Calculated properties

We ran GGA-PBE on ordered W<sub>0.5</sub>Mo<sub>0.5</sub>O<sub>3</sub> (P4mm) and found that its E<sub>f</sub> is -2.0 eV/atom.
We ran PET-MAD-S 1.6 (machine-learned potential) on Ga<sub>3</sub>Al<sub>2</sub>InN<sub>3</sub>P<sub>3</sub> (P31m) and found that its E<sub>f</sub> is -0.5 eV/atom.
We ran r2SCAN meta-GGA on Ag<sub>3</sub>Co<sub>3</sub>Sn<sub>2</sub> (P4mm) (remark: doubtful: it includes the strain energy of another functional's geometry) and found that its E<sub>f</sub> is 0.2 eV/atom.
When CsYMg<sub>8</sub> (C2/m) is calculated with PET-OMat-S (machine-learned potential), the E<sub>f</sub> is 0.1 eV/atom.
When TaVS<sub>5</sub> (I4mm) is calculated with r2SCAN meta-GGA, the E<sub>f</sub> is -0.5 eV/atom.
We ran GGA-PBE on Ba<sub>2</sub>LaSbO<sub>6</sub> (C2/m) and found that its E<sub>f</sub> is -2.6 eV/atom.
We ran GGA-PBEsol on SrAl<sub>2</sub>TiO<sub>6</sub> (R32) and found that its E<sub>f</sub> is -2.9 eV/atom.
When AgNO<sub>3</sub> (silver nitrate) (R3m) is calculated with GGA-PBE, the E<sub>f</sub> is -0.2 eV/atom. In the lab, AgNO3 (Pbca) shows a formation enthalpy of -124.39 kJ/mol (298.15 K).
When α-cristobalite SiO2 (P41212) is calculated with PBE+D3, the E<sub>f</sub> is -2.8 eV/atom. As measured, it has a formation enthalpy of -909.5 kJ/mol (α-cristobalite, 298 K).
We ran GGA-PBE on BiRuO3 (R3m) (remark: doubtful: it includes the strain energy of another functional's geometry) and found that its E<sub>f</sub> is -0.8 eV/atom.
When CdSnHg2S4 (Pmmm) is calculated with PET-MAD-S 1.6 (machine-learned potential), the E<sub>f</sub> is -0.4 eV/atom.
When Pb<sub>2</sub>NbTiO<sub>6</sub> (P4/mmm) is calculated with SevenNet-0 (machine-learned potential), the E<sub>f</sub> is -2.1 eV/atom.
When BiSbS<sub>4</sub> (P-6m2) is calculated with PET-MAD-S 1.6 (machine-learned potential), the E<sub>f</sub> is 0.1 eV/atom.
We ran MACE-MPA-0+D3(BJ) (machine-learned potential) on ordered W<sub>0.75</sub>Mo<sub>0.25</sub>SeTe (Cm) and found that its E<sub>f</sub> is -0.4 eV/atom.
When ordered PbS<sub>0.5</sub>Se<sub>0.5</sub> (R-3m) is calculated with LAK (remark: doubtful: it includes the strain energy of another functional's geometry), the E<sub>f</sub> is -0.7 eV/atom.
We ran GGA-PBE on Al₈Fe₄Dy (No. 139) and found that its E<sub>f</sub> is -0.4 eV/atom.